Calculated properties

PBEsol on HSE06 geometries gives the (Be_{Ga} + As_{Ga}) complex in zinc-blende GaAs (F-43m) (charge 0, spin 1/2, about Cs symmetry, nucleus: As with 3 Ga at 2.46 to 2.47 Å and 1 As at 2.58 Å, with the most spin) an eQV_zz/h at the ⁷⁵As nucleus of 106 MHz and a net spin within the atom's Voronoi cell of 0.165 electrons.